With r²SCAN, we obtain for C₃MoSiTi (space group P3m1) a lattice parameter a of 3.278 angstrom and a unit cell dimension c of 15.60 angstrom.
Calculations on HfSeTe₅Ti₂ (space group Cc) with r²SCAN+D3(BJ) yield a cell volume per atom of 27.5 Å3/atom.
With vdW-DF-C09, we obtain for a sheet of Cl₆Mg₂Mn (space group C2/m) (thickness of 2 layers) a magnetic moment per atom of 0.56 Bohr magnetons per atom.
With WC, we obtain for SnZr₂ (space group Pnma) a DOS within ~0.4 eV of E_F of 0.898 states/eV per atom.
With r²SCAN+D3(BJ), we obtain for a sheet of NbWSSe3 (space group Pmn21) (1 layer) a DOS within ~0.2 eV of E_F of 0.419 states/eV per atom.
With HISS, we obtain for GaNi₄Sc (space group F-43m) a DOS within ~0.4 eV of E_F of 0.471 states/eV per atom.
With HSE06, we obtain for the point defect Geᵢ⁰ in stannite Cu₂GeHgTe₄ (32-atom simulation cell) a calculated widest gap in the density of states around E_F of 0.453 eV and a calculated occupied-unoccupied gap of 0.453 eV.
Calculations on the point defect Se_N (site 5 of 7) in Al₄Ga₂InN₇ (space group R3m) (1 in every 21 substituted) with HSE06 (remark: doubtful: it includes the strain energy of another functional's geometry) yield a substitution energy E_sub of 4.04 eV.